Simulation summary

DFT (PBEsol) run on rock-salt CTi (Fm-3m, cubic), ε_[001] = +0.75%, uniaxial (remark: without LO-TO splitting) finished: top optical phonon = 543 cm⁻¹
HLE16 run on Ca2MgO4Sr (Cmmm, orthorhombic) finished: mean electronic relative permittivity = 3.282, long-wavelength refractive index (mean over directions) = 1.812
PET-OMat-S (machine-learned potential) run on Au2Ni (I4/mmm, tetragonal) finished: volume = 15.5 Å³ per atom
DFT (PBEsol) run on KLiS2Sn (C2/m, monoclinic), pressurized to 1 GPa finished: lowest optical phonon at the zone centre (negative if imaginary) = 32.23 cm⁻¹